Computed values

Q: What does r2SCAN+D3(BJ) give for TeSe2 (Pa-3, no. 205)?
A: The formation energy per atom is 0.18 eV atom⁻¹.

Task: estimate the HSE06 hybrid DFT result for Ag3BiSe4 (C2/m, no. 12) (remark: doubtful: it includes the strain energy of another functional's geometry).
Answer: formation energy per atom -0.13 eV atom⁻¹

Task: estimate the RPA@r2SCAN result for In3S4 (C2/m, no. 12).
Answer: formation energy per atom -0.71 eV atom⁻¹

Q: What does GGA-PBEsol give for ordered TiSi0.5Ge0.5 (Pmmm, no. 47)?
A: The formation energy per atom is -0.56 eV atom⁻¹.

Task: estimate the SevenNet-l3i5 (machine-learned potential) result for Ag2CuPO4 (P1, no. 1).
Answer: formation energy per atom -1.08 eV atom⁻¹

Q: What does r2SCAN+rVV10+SOC give for SrAu3Ge (P4/nmm, no. 129) (remark: doubtful: it includes the strain energy of another functional's geometry)?
A: The formation energy per atom is -0.53 eV atom⁻¹.

Task: estimate the DFT-LDA result for Ga5AlAs2Sb4 (C2, no. 5) (remark: doubtful: it includes the strain energy of another functional's geometry).
Answer: formation energy per atom -0.19 eV atom⁻¹

Q: What does MACE-MPA-0 (machine-learned potential) give for Ti3Pd2PtIn3 (P-62m)?
A: The formation energy per atom is -0.44 eV atom⁻¹.

Task: estimate the GGA-PBEsol result for ScTaZr6 (P-6m2, no. 187).
Answer: formation energy per atom 0.06 eV atom⁻¹

Q: What does MACE-MPA-0 (machine-learned potential) give for ordered Al0.5Ga0.5B2 (Immm, no. 71)?
A: The formation energy per atom is 0.21 eV atom⁻¹.

Q: What does GGA-PBEsol give for Ca3Sb2P (P-62m, no. 189)?
A: The formation energy per atom is -0.97 eV atom⁻¹.

Q: What does PET-OMat-S (machine-learned potential) give for BaSn3S4 (Cmmm)?
A: The formation energy per atom is -0.79 eV atom⁻¹.

Q: What does GGA-PBEsol give for Ta3NiO8 (Cm, no. 8)?
A: The formation energy per atom is -2.43 eV atom⁻¹.

Q: What does PET-OMat-S (machine-learned potential) give for YPd2Sn2 (P4/nmm, no. 129)?
A: The formation energy per atom is -0.71 eV atom⁻¹.

Q: What does r2SCAN meta-GGA give for V4Ga2GeC (P-3m1, no. 164)?
A: The formation energy per atom is -0.33 eV atom⁻¹.

Q: What does r2SCAN meta-GGA give for ordered SrZn1.5Cd2.5 (P-4m2, no. 115)?
A: The formation energy per atom is -0.25 eV atom⁻¹.

Q: What does r2SCAN meta-GGA give for ScIrNiGa (P63mc)?
A: The formation energy per atom is -0.68 eV atom⁻¹.

Task: estimate the HSE06 hybrid DFT result for Fe5Ni6Al (Immm, no. 71) (remark: doubtful: it includes the strain energy of another functional's geometry).
Answer: formation energy per atom -0.22 eV atom⁻¹

Task: estimate the GGA-PBEsol result for CdSnAs2 (Ama2, no. 40).
Answer: formation energy per atom -0.05 eV atom⁻¹
As measured, CdSnAs2 (I-42d) has a formation enthalpy of -60.7 kJ/mol, or -0.157 eV/atom.

Task: estimate the GGA-PBEsol result for Ni2Se3 (P21/m, no. 11).
Answer: formation energy per atom -0.31 eV atom⁻¹

Q: What does r2SCAN meta-GGA give for PbB2Se4 (I422, no. 97)?
A: The formation energy per atom is -0.31 eV atom⁻¹.

Task: estimate the DFT-LDA result for Ti2Co3Ir (R-3m, no. 166) (remark: doubtful: it includes the strain energy of another functional's geometry).
Answer: formation energy per atom -0.44 eV atom⁻¹

Task: estimate the GGA-PBEsol result for SnReTe4 (C2/m, no. 12) (remark: doubtful: it includes the strain energy of another functional's geometry).
Answer: formation energy per atom 0.11 eV atom⁻¹

Q: What does MACE-MPA-0 (machine-learned potential) give for CaMg5ZnCu (C2/c, no. 15)?
A: The formation energy per atom is -0.09 eV atom⁻¹.

Task: estimate the r2SCAN+rVV10 result for NiFe (R-3m) (remark: doubtful: it includes the strain energy of another functional's geometry).
Answer: formation energy per atom 0.00 eV atom⁻¹

Task: estimate the optPBE-vdW result for CsZn4N2As (P4/mmm, no. 123).
Answer: formation energy per atom 0.03 eV atom⁻¹

Q: What does PET-OMat-S (machine-learned potential) give for Ti3TaCo4Al4 (Pmm2, no. 25)?
A: The formation energy per atom is -0.28 eV atom⁻¹.

Task: estimate the HSE06 hybrid DFT result for AgPd2Zn (Fm-3m, no. 225) (started as I4/mmm).
Answer: formation energy per atom -0.44 eV atom⁻¹

Task: estimate the N12 result for MoRu (R-3m, no. 166).
Answer: formation energy per atom 0.13 eV atom⁻¹

Q: What does MACE-MPA-0 (machine-learned potential) give for Pb7Se3Te4 (R3m, no. 160)?
A: The formation energy per atom is -0.49 eV atom⁻¹.

Q: What does PET-MAD-S 1.6 (machine-learned potential) give for Pb5SnSe3S3 (P4/mmm)?
A: The formation energy per atom is -0.64 eV atom⁻¹.

Q: What does HSE06+D3(BJ) give for Zr3S4Te2 (C2/m)?
A: The formation energy per atom is -1.56 eV atom⁻¹.